At the DFT (r2SCAN) level, CdZnSSe [Pmm2, no. 25] ((100)-plane biaxial strain: +0.75%) (remark: without LO-TO splitting) shows a highest zone-center phonon of 267 cm-1.
At the SevenNet-0 (machine-learned potential) level, a 2D form of HfSiTe (both in-plane lattice constants changed by +0.5%) (remark: without LO-TO splitting) shows a highest zone-center phonon of 278 cm-1.
At the MEAM (force field) level, rock salt TiN [Fm-3m, no. 225] (+5.4% [110]/[001] shear strain) (remark: without LO-TO splitting) shows a highest zone-center phonon of 481 cm-1.
At the DFT-PBE level, a 2D form of ZrS2 (remark: without LO-TO splitting) shows a highest zone-center phonon of 332 cm-1.
At the PET-OMat-S (machine-learned potential) level, MnRhAsBi [P3m1, no. 156] (remark: without LO-TO splitting) shows a highest zone-center phonon of 228 cm-1.
According to MACE-MPA-0 (machine-learned potential), Nb2TiMoS8 [Cm, no. 8] (remark: without LO-TO splitting) has a highest zone-center phonon of 426 cm-1.
According to CHGNet 0.3.0 (machine-learned potential), CrNbSe2O10 [P4, no. 75] (remark: without LO-TO splitting) has a highest zone-center phonon of 755 cm-1.
According to PET-OMAD-S (machine-learned potential), Ca2NH [P-3m1] (+3% shear strain between [11-20] and [1-100]) (remark: without LO-TO splitting) has a highest zone-center phonon of 743 cm-1.